First-principles data

compound  case  theory  min. Wiberg BO for Zr–O(carboxyl)  greatest Wiberg BO of any Zr–O(carboxy) bond  minimum Zr–OH Wiberg bond order  maximum zirconium–hydroxide bond order (Wiberg)  smallest Zr–O(water) Wiberg bond index (WBI)  largest Zr–O(water) Wiberg bond index
aqueous [Zr(C4H2O4)(OH)2(H2O)2]  distorted octahedral, singlet, ligand bound by 2 carboxyl O; ligand, in any protonation state: maleate  ωB97M-V/SMD//B3LYP-D4 with no outer waters  0.47  0.61  0.94  0.95  0.28  0.33